DFT results

orthorhombic Ba$_{3}$Pd$_{3}$Sn$_{2}$ (space group No. 62) was studied in r2SCAN, where its Ba 5d contribution to N(E$_{F}$) in states per eV per Ba atom equals 0.50, its Pd 4d contribution to N(E$_{F}$) in states per eV per Pd atom equals 0.16, its Sn 5s contribution to N(E$_{F}$) in states per eV per Sn atom equals 0.026 and its Sn 5p contribution to N(E$_{F}$) in states per eV per Sn atom equals 0.52.
Within r²SCAN+rVV10, orthorhombic Ba$_{2}$CeCdS$_{5}$ (space group No. 36) is found to have an E$_{f}$ of -1.98 eV atom⁻¹.
hexagonal AgVS$_{2}$ (space group No. 187) was studied in r2SCAN, where its average Ag Bader charge equals 0.30 e, its average V Bader charge equals 1.44 e and its average S Bader charge equals -0.87 e.
Within r2SCAN, Mg6NiPt5 (space group Cmmm) is found to have a shear modulus of elasticity of 62.4 GPa, an elastic modulus (E) of 161 GPa, a Poisson coefficient of 0.29, a ρ$_{calc}$ of 10.7 g/cm3, a K of 130 GPa and an elastic anisotropy index Aᵁ of 1.0.
orthorhombic LaPt$_{4}$Zn (space group No. 65) was studied in r2SCAN, where its interband contribution to ε$_{2}$ at 0.5 eV equals 16, its interband contribution to ε$_{2}$ at 0.75 eV equals 38, its interband contribution to ε$_{2}$ at 1 eV equals 35, its interband contribution to ε$_{2}$ at 1.25 eV equals 28, its interband contribution to ε$_{2}$ at 1.5 eV equals 24 and its interband contribution to ε$_{2}$ at 2 eV equals 21.
Within r2SCAN, tetragonal Zn$_{5}$Al$_{4}$ (space group No. 139) is found to have an unscreened free-electron (Drude) plasma energy of 10.97 eV, a smallest principal Drude plasma energy ħω_p of 10.68 eV, a lowest volume plasmon energy E$_{p}$ of 14.17 eV, a LSPR quality factor −ε′/ε″ (λ = 633 nm) of 0.60, a solar-weighted absorptance of an optically thick sample of 12 % and a T$_{lum}$ (film thickness 10 nm) of 10 %.
La2MgNi3Ge4 (space group P-4m2) was studied in r2SCAN, where its interband contribution to ε$_{2}$ at 0.5 eV equals 43, its interband contribution to ε$_{2}$ at 0.75 eV equals 30, its interband contribution to ε$_{2}$ at 1 eV equals 23, its interband contribution to ε$_{2}$ at 1.25 eV equals 18, its interband contribution to ε$_{2}$ at 1.5 eV equals 15 and its interband contribution to ε$_{2}$ at 2 eV equals 13.
Within r2SCAN, Ni5ZnGa2 (space group I4/mmm) is found to have an average volume of nickel atoms by Bader partitioning of 11.5 Å^3, an average volume of zinc atoms by Bader partitioning of 10.9 Å^3 and an average volume of gallium atoms by Bader partitioning of 11.4 Å^3.
tetragonal Li$_{3}$NbO$_{4}$ (space group No. 139) was studied in HSE06, where its theoretical bandgap equals 2.61 eV.
Within r²SCAN+U, trigonal SrNpZrO$_{6}$ (space group No. 163) is found to have a depth of the other spin channel's band edge below the valence band maximum of 0.30 eV and a conduction band edge splitting ΔE$_{c}$ between spin channels of 0.12 eV.
tetragonal ordered BaIn$_{2}$Ga$_{0.5}$Al$_{1.5}$ (space group No. 115) was studied in r2SCAN, where its number of 4s electrons per gallium atom in filled states equals 1.2, its mean energy of the filled gallium 4s states measured from the Fermi level equals -6.02 eV, its number of 4p electrons per gallium atom in filled states equals 2.2, its mean energy of the filled gallium 4p states measured from the Fermi level equals -3.03 eV, its number of 3p electrons per aluminum atom in filled states equals 2.3 and its mean energy of the filled aluminum 3p states measured from the Fermi level equals -2.91 eV.
Within r2SCAN, monoclinic Na$_{3}$AsSO$_{3}$·7H$_{2}$O (space group No. 4) is found to have a d$_{NN}$(H–O) of 0.97 Å, a d$_{NN}$(As–O) of 1.69 Å, a d$_{NN}$(As–S) of 2.14 Å and a d$_{NN}$(Na–O) of 2.27 Å.
Within r2SCAN, tetragonal Pd$_{2}$PtAg$_{9}$ (space group No. 123) is found to have a Re ε$_{r}$ at 633 nm wavelength of -10 and an ε$_{2}$ at 633 nm of 12.
Within r2SCAN, Ba5B4TeO14 (space group P4/mnc) is found to have a volume per atom of 14.3 Å3/atom.
Within r2SCAN, Pt6CuGa (space group Fm-3m) is found to have a volume per atom of 14.7 Å3/atom.
tetragonal Ag$_{2}$MgAlS$_{4}$ (space group No. 82) was studied in r2SCAN, where its magnitude of the Al quadrupole coupling constant equals 0.320 MHz, its highest zero-field quadrupole resonance frequency of the Al nuclei equals 0.096 MHz, its zz component of the S electric-field-gradient tensor in its principal axis system equals -4.23 ×10²¹ V/m², its S-site field-gradient asymmetry parameter equals 0.28, its magnitude of the S quadrupole coupling constant equals 7.10 MHz and its highest zero-field quadrupole resonance frequency of the S nuclei equals 3.60 MHz.